First-principles data

r2SCAN run on AlIr (Pm-3m, no. 221), V_Al–P complex, P coordination: 8 Ir + 6 Al (remark: the real crystal is probably full of vacancies, unlike this ideal one) finished: minimum P-Ir distance = 2.57 Å, minimum P-Al distance = 3.03 Å, off-centre distance of phosphorus from the closest ideal aluminum site (vacated) = 0.00 Å
r2SCAN run on P at the Σ11 (113)[1-10] symmetric tilt grain boundary in fcc Ir, occupying Ir lattice sites, 2.72 solutes per nm² (remark: the solute changed the boundary's structure) finished: minimum P-Ir distance = 2.34 Å, net Bader charge of the P solute atom = 0.20 e, GB expansion along the plane normal, referenced to the clean GB = -0.03 Å